DFT results

1. BeZn3Te4 (space group I-42m), elements: Be and Zn: r2SCAN meta-GGA energy of the cheapest swap of Be and Zn 0.05 eV